First-principles data

formula & space group & case & theory & work function Φ [eV] \\
\hline
MoZn3 (0001) & No. 194 & thickness t = 15.5 Å & HSEsol & 4.60 \\
SnAsSe3 & No. 186 & 2D slab, 2-layer slab & rev-vdW-DF2 & 5.32 \\
Zr5AgIn4 & P4/mmm & (101) surface, 9.2 Å film & rev-vdW-DF2 & 3.97 \\
Cu6Zn5Ge (001) & No. 10 & thickness t = 12.7 Å & DFT (LDA) & 4.97 \\
Bi3Sb2Te2 (100) & No. 12 & thickness t = 21.6 Å & DFT-PBEsol & 3.85 \\
Mg2Ni3In (11-20) & No. 194 & thickness t = 7.6 Å & HSE12s & 3.76 \\
PdPtGe (100) & No. 119 & thickness t = 4.0 Å & r2SCAN+SOC & 5.00 \\
Nb2MoGa2 & P4/mbm & (101) surface, 6.2 Å film & DFT-PBEsol & 4.03 \\
K2N2Cl (010) & No. 12 & thickness t = 12.6 Å & v2-sregTM & 1.69 \\
HfAuN (100) & No. 59 & thickness t = 9.2 Å & r2SCAN+SOC & 3.87 \\
Sc4IrCu2In (11-20) & No. 166 & thickness t = 4.6 Å & DFT-HSE06 & 3.42 \\
Ta3Nb2VC6 (010) & No. 12 & thickness t = 4.7 Å & BEEF-vdW & 4.35 \\
BaIrPdIn2 & P4/nmm & (100) surface, 4.7 Å film & HSEsol+SOC & 2.74 \\
Sc3Co2Pd & P4/mmm & (110) surface, 8.9 Å film & DFT (LDA) & 3.62 \\
BaAu5 (10-10) & No. 191 & thickness t = 16.0 Å & optPBE-vdW & 4.69 \\
Cu3Al (0001) & No. 194 & thickness t = 8.4 Å & DFT-HSE06 & 4.75 \\